Computed values

With a collision-limit estimate on CCSD(T)//PBE0-D3(BJ) with Lindemann falloff, we obtain for the gas-phase reaction CH3CH(CH3)NCHCH3 → CH3CHCH3 + CH3CHN (remark: not checked against measurements) a log10 of the upper limit to the rate constant in s⁻¹ at 300 °C in 100 Pa of N$_{2}$ of -8.2.
With a collision-limit estimate on ωB97M(2)//PBE0-D3(BJ) with Lindemann falloff, we obtain for the gas-phase reaction CH3C(CH2)CH3 → CH3C(CH2)CH2 + H (remark: not checked against measurements) a log10 of the upper limit to the rate constant in s⁻¹ at 300 °C in 100 Pa of N$_{2}$ of -16.4.
Calculations on the gas-phase reaction AlCpCl2 → AlCpCl + Cl with a collision-limit estimate on ωB97M(2)//PBE0-D3(BJ) with Lindemann falloff (remark: not checked against measurements) yield a log10 of the upper limit to the rate constant in s⁻¹ at 300 °C in 100 Pa of N$_{2}$ of -26.3.
Calculations on the gas-phase reaction CH3NH2 → CH3 + NH2 with a collision-limit estimate on PBE0-D3(BJ) with Lindemann falloff (remark: not checked against measurements) yield a log10 of the upper limit to the rate constant in s⁻¹ at 300 °C in 100 Pa of N$_{2}$ of -16.0.
With a collision-limit estimate on CCSD(T)//PBE0-D3(BJ) with Lindemann falloff, we obtain for the gas-phase reaction Zn(C2H5)F → Zn(C2H5) + F (remark: not checked against measurements) a log10 of the upper limit to the rate constant in s⁻¹ at 300 °C in 100 Pa of N$_{2}$ of -32.1.
With a collision-limit estimate on PBE0-D3(BJ) with Lindemann falloff, we obtain for the gas-phase reaction Ru(CO)4 → Ru(CO)3 + CO (remark: not checked against measurements) a log10 of the upper limit to the rate constant in s⁻¹ at 300 °C in 100 Pa of N$_{2}$ of 1.2.
With a collision-limit estimate on ωB97M(2)//PBE0-D3(BJ) with Lindemann falloff, we obtain for the gas-phase reaction BH2OCH(CH2N(CH3)2)(CH3) → BH2OCH(CH2NCH3)(CH3) + CH3 (remark: not checked against measurements) a log10 of the upper limit to the rate constant in s⁻¹ at 300 °C in 100 Pa of N$_{2}$ of -8.6.
Calculations on the gas-phase reaction CH3CH2I → C2H5 + I with a collision-limit estimate on CCSD(T)//PBE0-D3(BJ) with Lindemann falloff (remark: not checked against measurements) yield a log10 of the upper limit to the rate constant in s⁻¹ at 300 °C in 100 Pa of N$_{2}$ of -5.8.